Calculated properties

Within HSE06 ΔSCF on r²SCAN geometries, the nearest metal to an H on metal at an O vacancy holding one H (charge -1; with two electrons trapped on metals) in amorphous oxide with a metal composition of In:Ga:Zn = 2:1:2 (remark: not checked against measurements; a learned potential made the glass; most sites may ionize in a larger cell; some sites include a lasting rearrangement of the glass; most sites are probably less stable than at charge +1) is found to have a site-to-site variation (1σ) in the Ga 2p core-level shift across the 7 sites where the atom in question is Ga of 0.22 eV.
Mg on Al's site next to Sr on La's site in rhombohedral LaAlO3 [R-3c] (charge 0, atom: Sr with 12 O at 2.58 to 2.89 Å and 2 Al at 3.24 to 3.25 Å, part of the defect) was studied in PBEsol ΔSCF on r²SCAN geometries (remark: such values missed their lab check, which had only other elements), where its Sr 3d XPS chemical shift vs. Sr on the La site (q = -1) equals 0.40 eV.
Within DFT (r2SCAN), an O atom (bonded to 1 In and 3 Zn; 3.34 Å from the defect) at an O vacancy holding one H (charge +1; as H on metal; the missing O was bonded to 4 Zn; nearest metals Zn at 1.9 Å, Zn at 2.0 Å, Zn at 2.0 Å, Zn at 3.0 Å and Zn at 3.5 Å) in amorphous ternary oxide containing indium and zinc in a mole ratio of 1 to 3 (remark: not checked against measurements; a learned potential made the glass; without the cell's charged background, about 0.2 eV higher per unit of positive charge; with the core hole its sign may differ) is found to have an initial-state O 1s core-level binding energy shift relative to the O average in the defect-free film of 0.54 eV and an O 1s BE shift (initial state only, same atom, defective minus pristine) of 0.12 eV.
Within r²SCAN+rVV10, the reaction GaCl3(g) → GaCl2* + Cl* (dissociative adsorption; GaCl2 goes to the Sb atom and Cl to the Al atom) at two bonded surface atoms (bare Al and bare Sb) on clean AlSb(110) (1.61 nm² cell) (remark: other bonds change too) is found to have a ZPE(product) − ZPE(separated reactants) of 0.02 eV.
The band of the Si-H stretch of SiH2 bonded to two O (the higher in wavenumber of 2 such; one mode per cell) at the reacting site after the step O-H* + O-SiH3* → (O)2SiH2* + H2 (earlier: SiH3(NiPr2) binds at O-H and loses NiPr2 as HNiPr2) on OH-terminated amorphous InGaZnO4 (6.9 OH nm⁻²) (1.2 nm² per periodic cell) was studied in r²SCAN+rVV10 (remark: one small patch, and a learned potential made the glass; the product may have lower forms), where its average length of the stretching bonds equals 1.483 Å and its interatomic force constant along the bond axis, from the Cartesian Hessian equals 16.3 eV/Å².
Within LAK on r²SCAN geometries, a Zn atom (bonded to 4 O; to 5 O without the defect; 2.37 Å from the defect) at an O vacancy holding one H (charge +1; as H on metal; the missing O was bonded to 2 Ga and 1 Zn; nearest metals Ga at 1.6 Å, Zn at 2.4 Å, Ga at 2.4 Å, Ga at 3.1 Å and Ga at 3.1 Å) in amorphous ternary oxide containing gallium and zinc in a mole ratio of 2 to 1 (remark: such values missed their lab check; a learned potential made the glass) is found to have a ⁶⁷Zn C_Q of 19.8 MHz.
the surface reaction CH3N(CH2)CH3* → CH3N(CH2)CH2* + H* over θ-CuAl2(101) (Al/Cu termination) was studied in rev-vdW-DF2 (remark: not checked against measurements), where its reaction energy with each species adsorbed separately equals 0.46 eV.
A B atom (bonded to 3 H, and to O of the surface) of intact adsorbed BH3 on bare α-Al2O3(0001) (coverage 0.73 per nm²) was studied in PBEsol ΔSCF on r²SCAN+rVV10 geometries (remark: not checked against measurements), where its B 1s binding energy shift relative to B bonded to 3 H in gas-phase BH3 equals -3.28 eV.
the reaction Ru(CH2CHCH2)2(cod)* → Ru(CH2CHCH2)(cod)* + CH2CHCH2* on Ru(0001) precovered with 10.1 H per nm² (1.59 nm² cell, cod: 1,5-cyclooctadiene) was studied in harmonic transition-state theory on rev-vdW-DF2 (remark: this method missed its lab check on clean surfaces' barriers; the search may have missed a lower arrangement of the layer; may be too fast, as any rise to the separated fragments isn't counted), where its log10 of the forward rate constant in s⁻¹ at 200 °C equals 7.0, its log10 of the forward rate constant in s⁻¹ at 300 °C equals 8.1 and its log10 of the forward rate constant in s⁻¹ at 400 °C equals 8.8.
Within r²SCAN on HSE06 geometries, a defect pair of substitutional Ca on the Y site and substitutional N on the O site in C-type Y2O3 (charge +1, spin 1/2, on the Y site with 6 O at a mean 2.28 Å, about C1 symmetry, nucleus: O with 4 Y at 2.22 to 2.35 Å, 3.01 Å from the atom with the most spin) (remark: the sign means little, as η is near 1) is found to have an e²qQ/h for ¹⁷O of -0.63 MHz.
Sn_4 adsorbed on the (2×1) O/Mo(110) surface with 0.50 ML O in triply coordinated sites (no reaction with the surface) was studied in DFT (PBEsol) (remark: the same calculation in r2SCAN+rVV10 missed its lab check; a larger cell may hold a lower, longer shape), where its heaped or upright minus flat-lying energy difference equals 0.52 eV.
Within HSE06 ΔSCF, a Si atom (bonded to 1 H at 1.45 Å and 3 O at 1.59 to 1.69 Å; bonded to the added H; 2.3 Å into the amorphous SiO2 from the SiO2/Hf0.5Zr0.5O2 interface nearest the channel's lower face) at interstitial H (charge -1; 2.5 Å into the amorphous SiO2 from the SiO2/Hf0.5Zr0.5O2 interface nearest the channel's lower face) in a stack of Hf0.5Zr0.5O2/SiO2 on Si(001) (remark: atoms' shifts narrowly missed their lab check; one small model of the interface; atoms move off their sites; the frozen core made Si's shifts 12% too large in test molecules; includes this model's interface dipole) is found to have a Si 2p XPS chemical shift from the mean binding energy inside the defect-free silicon of 3.42 eV.